Relaxed structures from a DFT study of O on As's site at the As core of the 30° Shockley partial in AlAs (F-43m)

They can include metastable forms and reference structures, such as a clean host or a free molecule. Learned potentials proposed many of the starting structures, and made any amorphous part.

The defect in the dipole's cell (Al288As287O, charge +1), relaxed in r2SCAN:
576
Lattice="21.4726 -19.6914 0.9582 20.3661 19.6914 -0.876 0 0 16.0645" pbc="T T T"
As 12.513 9.401 -0.381
Al 14.847 10.213 -0.258
Al 28.774 10.281 -0.291
As 17.202 6.13 -0.211
As 24.185 6.143 -0.165
Al 19.526 6.947 -0.171
Al 26.49 6.977 -0.219
As 19.513 9.407 -0.187
As 26.472 9.432 -0.22
Al 21.834 10.23 -0.176
As 14.88 12.685 -0.235
Al 17.215 13.501 -0.156
Al 24.168 13.515 -0.166
As 21.937 2.857 -0.088
Al 24.241 3.686 -0.11
As 21.85 12.689 -0.142
As 17.284 15.967 -0.07
As 24.207 15.971 -0.09
Al 22.061 0.401 0.038
Al 19.626 16.802 -0.041
As 12.883 -0.441 0.112
Al 15.151 0.39 0.059
Al 26.913 -2.874 0.231
Al 12.988 -2.874 0.276
As 29.343 -6.964 0.382
As 31.691 -3.613 0.374
Al 31.671 -6.115 0.475
As 8.411 -6.965 0.621
Al 10.714 -6.127 0.552
As 10.697 -3.678 0.63
Al 6.148 -2.876 0.714
Al 34.056 -2.901 0.78
As 6.361 -0.43 0.898
Al 4.075 0.415 0.998
As 34.33 -0.427 1.107
As 41.291 -0.425 1.069
Al 38.997 0.419 1.122
As 4.271 2.869 1.205
Al 6.646 3.614 1.285
Al 34.609 3.796 1.435
As 6.673 6.094 1.382
Al 32.261 0.674 1.523
As 34.593 6.23 1.501
Al 9.008 6.907 1.537
As 11.272 2.615 1.603
As 32.282 3.05 1.646
Al 11.347 10.239 1.604
Al 10.972 0.074 1.685
As 13.651 6.031 1.692
Al 29.95 7.025 1.672
As 29.941 9.467 1.694
Al 13.638 3.526 1.753
Al 27.69 3.715 1.828
As 20.701 6.134 1.843
As 27.658 6.166 1.784
Al 15.986 6.893 1.78
Al 23.015 6.96 1.839
As 16.002 9.372 1.76
As 23 9.419 1.828
Al 18.333 10.203 1.817
Al 25.314 10.253 1.795
As 25.329 12.715 1.829
As 18.439 2.855 1.883
As 25.409 2.862 1.905
Al 20.754 3.676 1.904
As 18.364 12.672 1.851
Al 20.691 13.5 1.874
Al 23.083 16.798 1.942
As 23.263 -0.422 2.05
As 30.196 -0.407 2.048
Al 18.576 0.402 2.049
Al 25.564 0.409 2.03
As 20.754 15.963 1.957
As 16.276 -0.423 2.092
As 18.776 -16.812 2.196
Al 21.102 -15.987 2.162
As 21.154 -13.527 2.243
Al 21.142 -6.148 2.248
As 21.082 -3.691 2.178
Al 16.415 -2.875 2.203
Al 23.397 -2.879 2.186
Al 16.548 -12.67 2.299
Al 23.483 -12.714 2.252
As 23.5 -10.25 2.28
As 16.536 -10.222 2.331
Al 18.854 -9.413 2.283
Al 25.831 -9.444 2.325
As 18.826 -6.959 2.266
As 25.822 -6.975 2.297
As 14.117 -3.691 2.305
As 28.118 -3.684 2.28
Al 30.453 -2.876 2.335
Al 28.15 -6.159 2.368
Al 14.178 -6.136 2.355
As 30.497 -10.297 2.462
Al 11.887 -9.407 2.472
As 11.872 -6.961 2.52
As 32.839 -6.962 2.515
O 9.445 -0.746 2.536
Al 7.275 -6.131 2.639
Al 9.515 -2.614 2.58
Al 35.183 -6.179 2.719
As 7.288 -3.662 2.708
As 35.235 -3.701 2.801
Al 7.829 0.148 2.828
Al 37.596 -2.894 2.897
As 2.886 -0.432 2.967
Al 0.593 0.416 3.022
As 37.775 -0.424 3.097
Al 35.509 0.471 3.153
As 7.868 2.662 3.259
As 35.679 2.914 3.43
Al 33.439 7.02 3.537
Al 10.176 3.541 3.571
As 10.181 6.036 3.567
As 12.511 9.388 3.631
Al 31.085 3.805 3.68
As 31.117 6.234 3.669
Al 12.502 6.9 3.675
Al 28.772 10.264 3.711
As 14.889 2.811 3.801
As 17.186 6.106 3.801
As 24.182 6.139 3.846
Al 19.513 6.932 3.841
Al 26.485 6.975 3.795
As 19.506 9.394 3.827
As 26.467 9.426 3.792
Al 14.841 10.212 3.753
Al 21.827 10.22 3.838
As 14.869 12.689 3.779
As 21.935 2.855 3.92
As 28.842 2.898 3.85
Al 17.224 3.642 3.864
Al 24.234 3.685 3.903
As 21.846 12.681 3.873
Al 17.205 13.5 3.856
Al 24.165 13.508 3.852
As 17.263 15.968 3.944
As 24.21 15.966 3.935
As 12.53 -0.449 3.962
As 19.781 -0.424 4.044
Al 14.908 0.353 3.997
Al 22.077 0.401 4.038
Al 28.993 0.461 4.029
Al 19.603 16.799 3.971
As 26.726 -0.425 4.069
As 22.242 -16.815 4.164
Al 17.643 -15.97 4.219
Al 24.583 -16 4.172
As 17.6 -3.697 4.206
As 24.583 -3.698 4.216
Al 19.903 -2.877 4.174
As 17.676 -13.513 4.296
As 24.638 -13.537 4.261
Al 20 -12.698 4.257
Al 26.978 -12.74 4.324
As 27 -10.267 4.344
As 20.007 -10.24 4.288
Al 22.331 -9.428 4.284
As 15.351 -6.969 4.341
As 22.312 -6.968 4.265
Al 24.636 -6.161 4.29
Al 17.66 -6.148 4.276
Al 26.904 -2.884 4.258
Al 12.92 -2.841 4.301
As 13.062 -10.234 4.445
Al 29.332 -9.453 4.447
Al 15.376 -9.416 4.351
As 29.34 -6.968 4.402
As 31.69 -3.625 4.412
Al 10.672 -6.106 4.506
Al 31.67 -6.127 4.497
As 10.613 -3.625 4.539
As 8.39 -6.981 4.628
Al 6.162 -2.9 4.766
Al 34.053 -2.893 4.809
As 6.468 -0.453 4.842
Al 4.131 0.399 4.939
As 34.303 -0.415 5.134
As 41.219 -0.425 5.073
Al 38.926 0.422 5.137
As 4.286 2.854 5.208
Al 6.657 3.599 5.248
As 6.677 6.083 5.359
Al 34.598 3.792 5.481
As 34.587 6.227 5.535
Al 9.01 6.899 5.542
Al 11.347 10.235 5.617
Al 32.247 0.675 5.674
As 11.387 2.757 5.674
As 32.268 3.054 5.685
As 13.687 6.1 5.715
Al 29.941 7.025 5.692
As 29.936 9.463 5.701
Al 13.717 3.627 5.788
As 27.649 6.165 5.799
Al 16.017 6.928 5.796
As 16.015 9.396 5.771
As 22.985 9.398 5.844
Al 18.343 10.215 5.831
Al 25.297 10.216 5.812
As 18.437 2.849 5.888
As 25.394 2.86 5.919
Al 20.753 3.666 5.915
Al 27.673 3.717 5.862
As 20.695 6.123 5.855
Al 23.009 6.943 5.854
As 18.366 12.681 5.861
As 25.291 12.665 5.85
Al 20.692 13.504 5.886
As 16.254 -0.426 5.983
Al 18.564 0.394 6.006
As 20.745 15.967 5.964
Al 23.067 16.808 5.951
As 23.233 -0.429 6.064
As 30.168 -0.418 6.075
Al 25.522 0.406 6.051
As 18.756 -16.812 6.216
Al 21.086 -15.985 6.178
As 21.075 -3.695 6.197
Al 16.418 -2.873 6.196
Al 23.388 -2.883 6.204
Al 11.643 0.324 6.154
As 21.144 -13.526 6.258
Al 16.542 -12.672 6.323
Al 23.473 -12.709 6.264
As 23.494 -10.248 6.295
Al 18.849 -9.416 6.302
Al 25.826 -9.444 6.339
As 18.821 -6.962 6.287
As 25.817 -6.976 6.314
Al 14.179 -6.16 6.348
Al 21.138 -6.152 6.267
As 14.126 -3.713 6.268
As 28.109 -3.688 6.303
As 16.531 -10.224 6.354
Al 28.145 -6.162 6.388
Al 30.443 -2.882 6.373
As 30.498 -10.305 6.472
Al 11.888 -9.429 6.456
As 11.872 -6.988 6.455
As 32.839 -6.967 6.535
Al 7.233 -6.219 6.665
Al 35.178 -6.167 6.738
Al 9.537 -3.016 6.679
As 7.23 -3.783 6.754
As 35.222 -3.687 6.834
Al 37.585 -2.887 6.918
As 2.881 -0.418 6.916
Al 0.583 0.416 6.988
Al 7.372 0.413 6.986
As 37.739 -0.419 7.128
Al 35.454 0.459 7.25
As 9.544 -0.614 7.267
As 7.79 2.836 7.309
As 35.663 2.909 7.469
Al 10.178 3.585 7.61
As 10.175 6.07 7.592
Al 33.424 7.037 7.569
Al 31.076 3.814 7.728
As 31.104 6.246 7.686
Al 12.507 6.925 7.697
As 12.514 9.407 7.65
Al 28.767 10.238 7.732
As 14.96 2.849 7.823
As 17.212 6.135 7.819
Al 26.483 6.959 7.821
As 19.512 9.406 7.843
As 26.462 9.408 7.811
Al 14.848 10.222 7.767
As 14.877 12.694 7.789
As 21.931 2.851 7.938
As 28.831 2.894 7.862
Al 17.274 3.677 7.883
Al 24.234 3.676 7.929
As 24.178 6.131 7.864
Al 19.533 6.947 7.859
Al 21.831 10.222 7.856
As 21.835 12.68 7.89
Al 17.213 13.506 7.87
Al 24.15 13.499 7.868
As 24.172 15.956 7.945
As 19.74 -0.419 8.049
Al 15.224 0.402 8.033
Al 28.944 0.45 8.038
As 17.275 15.971 7.954
Al 19.613 16.805 7.986
As 12.979 -0.468 8.082
As 26.679 -0.426 8.069
Al 22.05 0.395 8.055
As 22.239 -16.816 8.168
Al 17.622 -15.973 8.242
Al 24.579 -15.996 8.174
As 17.584 -3.688 8.217
As 24.573 -3.701 8.232
Al 19.891 -2.872 8.189
As 17.671 -13.516 8.317
As 24.636 -13.535 8.265
Al 26.981 -12.751 8.32
Al 19.993 -12.7 8.276
As 20.004 -10.242 8.306
Al 22.327 -9.43 8.301
As 22.307 -6.971 8.282
Al 24.63 -6.163 8.307
Al 17.648 -6.143 8.292
Al 13.017 -2.923 8.302
Al 26.89 -2.88 8.277
As 27.001 -10.275 8.351
Al 15.365 -9.41 8.372
As 15.335 -6.96 8.36
As 29.34 -6.97 8.417
As 31.694 -3.621 8.434
As 13.043 -10.207 8.469
Al 29.333 -9.454 8.457
Al 10.746 -6.297 8.523
Al 31.669 -6.117 8.513
As 10.782 -3.893 8.545
As 8.405 -7.018 8.644
Al 6.109 -2.905 8.767
Al 34.05 -2.826 8.845
As 6.153 -0.436 8.908
Al 3.919 0.438 8.994
As 41.268 -0.42 9.079
Al 38.97 0.417 9.132
As 34.191 -0.364 9.202
As 4.244 2.882 9.233
Al 6.609 3.676 9.301
As 6.659 6.139 9.397
Al 34.543 3.784 9.511
As 34.581 6.228 9.556
Al 9.006 6.923 9.568
Al 11.349 10.25 9.636
As 11.446 2.821 9.67
As 32.236 3.036 9.685
As 13.709 6.135 9.729
Al 29.941 7.033 9.716
As 29.937 9.47 9.728
As 9.606 -0.606 9.797
Al 13.768 3.673 9.797
As 27.655 6.155 9.823
Al 16.037 6.95 9.813
As 16.024 9.414 9.788
Al 18.351 10.227 9.849
Al 25.306 10.228 9.828
As 18.457 2.86 9.916
As 25.406 2.859 9.944
Al 20.768 3.676 9.939
Al 27.698 3.7 9.897
As 20.706 6.134 9.876
Al 23.019 6.952 9.874
As 22.994 9.408 9.861
As 18.369 12.69 9.881
As 25.305 12.681 9.859
Al 20.694 13.51 9.907
As 30.078 -0.432 10.012
Al 11.804 0.405 10.021
As 20.746 15.971 9.987
Al 23.07 16.806 9.978
As 16.318 -0.416 10.097
As 23.23 -0.426 10.082
Al 18.612 0.406 10.07
Al 25.527 0.404 10.076
As 18.761 -16.815 10.224
Al 21.085 -15.986 10.188
As 21.07 -3.692 10.21
Al 16.44 -2.87 10.233
Al 23.384 -2.882 10.221
As 21.147 -13.527 10.271
Al 16.533 -12.673 10.341
Al 23.476 -12.713 10.279
As 23.493 -10.252 10.309
Al 18.846 -9.415 10.318
Al 25.824 -9.447 10.349
As 18.817 -6.96 10.301
As 25.812 -6.982 10.326
Al 21.134 -6.15 10.282
As 14.146 -3.705 10.33
As 28.092 -3.7 10.316
Al 32.209 0.681 10.337
As 16.528 -10.223 10.369
Al 14.183 -6.156 10.385
Al 28.137 -6.165 10.4
Al 30.41 -2.849 10.363
As 30.498 -10.286 10.492
Al 11.892 -9.424 10.518
As 32.844 -6.955 10.55
Al 9.579 -2.998 10.47
As 11.879 -6.984 10.56
Al 7.248 -6.197 10.663
Al 35.187 -6.166 10.747
As 7.266 -3.751 10.722
As 35.248 -3.696 10.828
Al 7.511 0.412 10.788
Al 37.605 -2.885 10.929
As 2.845 -0.423 11.011
Al 0.561 0.42 11.05
As 37.826 -0.426 11.127
Al 35.531 0.394 11.198
As 7.829 2.827 11.291
As 35.672 2.871 11.462
Al 10.206 3.593 11.62
As 10.184 6.079 11.602
Al 33.426 7.043 11.588
Al 31.136 3.848 11.728
As 31.103 6.276 11.713
Al 12.514 6.934 11.715
As 12.518 9.414 11.666
As 14.953 2.862 11.845
As 17.215 6.138 11.837
Al 26.493 6.975 11.835
As 26.473 9.428 11.828
Al 14.852 10.227 11.786
Al 28.778 10.272 11.751
As 14.878 12.697 11.807
As 28.888 2.871 11.884
Al 17.274 3.678 11.905
Al 24.243 3.684 11.946
As 24.188 6.141 11.884
Al 19.536 6.952 11.877
As 19.519 9.413 11.86
Al 21.839 10.233 11.873
As 21.855 12.694 11.905
Al 17.213 13.508 11.891
Al 24.174 13.52 11.883
As 21.941 2.858 11.962
As 17.275 15.972 11.977
As 24.233 15.981 11.955
Al 19.612 16.805 12.01
As 12.807 -0.425 12.121
As 19.78 -0.417 12.094
As 26.692 -0.423 12.107
Al 15.113 0.412 12.075
Al 22.079 0.403 12.087
Al 28.988 0.397 12.054
As 22.226 -16.811 12.188
Al 24.559 -15.985 12.202
As 17.602 -3.69 12.247
As 24.572 -3.703 12.249
Al 19.906 -2.872 12.214
Al 17.616 -15.981 12.25
As 17.675 -13.521 12.329
As 24.631 -13.525 12.29
Al 19.997 -12.702 12.291
As 20.005 -10.243 12.321
Al 22.329 -9.431 12.317
As 22.307 -6.97 12.297
Al 24.632 -6.165 12.323
Al 17.658 -6.143 12.313
Al 12.963 -2.874 12.32
Al 26.888 -2.877 12.29
Al 26.967 -12.713 12.352
As 26.999 -10.246 12.373
Al 15.374 -9.408 12.391
As 15.348 -6.962 12.385
As 29.348 -6.955 12.43
As 31.709 -3.593 12.425
As 13.057 -10.207 12.509
Al 29.335 -9.437 12.477
Al 31.675 -6.094 12.522
Al 10.693 -6.099 12.554
As 10.65 -3.621 12.582
As 8.405 -6.973 12.661
Al 6.194 -2.884 12.774
Al 34.091 -2.862 12.838
As 6.442 -0.425 12.863
Al 32.293 0.679 12.938
Al 4.115 0.41 12.981
As 41.259 -0.424 13.131
As 34.435 -0.441 13.237
Al 38.969 0.418 13.17
As 4.266 2.87 13.231
Al 6.613 3.675 13.287
As 6.665 6.14 13.397
Al 34.58 3.786 13.491
As 34.6 6.227 13.562
Al 9.008 6.925 13.579
As 11.414 2.814 13.695
As 32.295 3.011 13.698
As 13.702 6.128 13.748
Al 29.944 7.05 13.733
Al 11.349 10.249 13.652
Al 13.737 3.661 13.817
As 27.66 6.164 13.836
Al 16.03 6.946 13.829
As 16.023 9.412 13.806
As 29.936 9.491 13.752
Al 25.312 10.242 13.844
As 18.448 2.86 13.938
Al 27.707 3.706 13.87
As 20.704 6.136 13.894
Al 23.018 6.958 13.889
As 22.998 9.415 13.878
Al 18.352 10.227 13.865
As 18.376 12.691 13.897
As 25.319 12.697 13.879
Al 20.704 13.514 13.921
As 25.415 2.864 13.959
Al 20.762 3.677 13.956
As 20.767 15.977 13.999
Al 23.096 16.816 13.981
As 16.288 -0.417 14.098
As 23.245 -0.423 14.117
As 30.303 -0.356 14.058
Al 18.59 0.405 14.078
Al 25.541 0.408 14.098
As 18.763 -16.812 14.239
Al 21.088 -15.984 14.211
As 21.078 -3.691 14.236
Al 16.423 -2.869 14.242
Al 23.391 -2.879 14.24
Al 11.682 0.387 14.15
As 21.151 -13.525 14.291
Al 23.479 -12.706 14.303
As 23.499 -10.245 14.329
Al 18.854 -9.412 14.336
As 18.824 -6.958 14.322
As 25.825 -6.971 14.346
Al 21.141 -6.148 14.301
As 14.127 -3.7 14.323
As 28.125 -3.674 14.322
Al 16.546 -12.668 14.352
As 16.537 -10.219 14.388
Al 25.831 -9.439 14.378
Al 14.176 -6.144 14.393
Al 28.152 -6.147 14.413
Al 30.448 -2.806 14.357
As 30.499 -10.284 14.506
Al 11.878 -9.371 14.518
As 32.842 -6.955 14.562
As 11.851 -6.912 14.553
Al 7.262 -6.162 14.691
Al 9.585 -2.82 14.713
Al 35.189 -6.182 14.771
As 7.297 -3.717 14.765
As 35.249 -3.713 14.853
Al 37.604 -2.891 14.954
As 2.946 -0.413 14.997
Al 7.511 0.422 14.964
Al 0.631 0.414 15.053
As 37.828 -0.429 15.177
Al 35.566 0.455 15.216
As 9.71 -0.448 15.27
As 7.768 2.863 15.299
As 35.695 2.905 15.472
Al 10.141 3.585 15.632
As 10.169 6.073 15.616
Al 33.432 7.047 15.579
Al 31.116 3.804 15.685
As 31.12 6.24 15.715
Al 12.498 6.915 15.732
As 14.933 2.836 15.858
As 28.866 2.9 15.893
Al 17.249 3.672 15.923
Al 29.045 0.455 16.007
As 19.752 -0.415 16.112
As 26.76 -0.416 16.11
As 22.249 -16.815 16.204
Al 24.589 -16 16.217
Al 19.894 -2.87 16.229
Al 17.644 -15.97 16.269
As 17.684 -13.514 16.344
As 24.642 -13.538 16.305
Al 20.004 -12.697 16.308
As 20.013 -10.239 16.338
Al 22.335 -9.426 16.335
As 22.318 -6.965 16.314
Al 24.642 -6.156 16.339
Al 17.651 -6.14 16.327
As 17.586 -3.686 16.261
As 24.592 -3.693 16.264
Al 26.986 -12.751 16.38
As 27.004 -10.274 16.396
Al 15.369 -9.401 16.403
As 15.337 -6.951 16.399
As 13.048 -10.196 16.501
Al 29.334 -9.449 16.495
